First-principles data

[DFT-PBEsol] Li3Mg5 (Im-3m): energy of formation = -0.05 eV/atom
[DFT-r2SCAN] TiS2 (titanium disulfide) (P-3m1) (remark: doubtful: it includes the strain energy of another functional's geometry): energy of formation = -1.48 eV/atom; vs observed: formation enthalpy = -407.1 kJ/mol (A (low-temperature solid), 298 K)
[DFT (LDA)] Cu2SeO5 (C2/m) (remark: doubtful: it includes the strain energy of another functional's geometry): energy of formation = -0.49 eV/atom
[DFT-PBE] Tl2ZnI4 (P2_1): energy of formation = -0.77 eV/atom
[rev-vdW-DF2] ordered Sn0.75Ge0.25O (P2_1), free-standing 2D crystal, 1 layer: energy of formation = -1.27 eV/atom
[DFT (LDA)] InGa2P3 (Cmc2_1) (remark: doubtful: it includes the strain energy of another functional's geometry): energy of formation = -0.33 eV/atom
[DFT-r2SCAN] ZrHf3N4 (C2/m) (remark: doubtful: it includes the strain energy of another functional's geometry): energy of formation = -1.99 eV/atom
[DFT-r2SCAN] Sn4GeS3Te2 (R3m) (remark: doubtful: it includes the strain energy of another functional's geometry): energy of formation = -0.27 eV/atom
[DFT-PBE] ordered Ga0.5Al0.5Sb (R3m): energy of formation = -0.17 eV/atom
[BLYP] beta-NaFeO2-type magnesium silicon nitride: energy of formation = -1.34 eV/atom
[r²SCAN+rVV10] Pt5SSe7Te2 (Cm) (remark: doubtful: it includes the strain energy of another functional's geometry): energy of formation = -0.43 eV/atom
[PET-MAD-S 1.6 (machine-learned potential)] ordered AlTe0.5Se0.5, free-standing 2D crystal: energy of formation = -0.63 eV/atom
[DFT-PBEsol] K2TaNbO6 (Fm-3m): energy of formation = -2.68 eV/atom
[DFT-PBE] Co5Pd2 (R-3m): energy of formation = 0.09 eV/atom
[DFT-r2SCAN] In2Al4Ga2As5N3 (Pm): energy of formation = -0.42 eV/atom
[DFT-r2SCAN] NaLiNb2O6 (R3): energy of formation = -2.81 eV/atom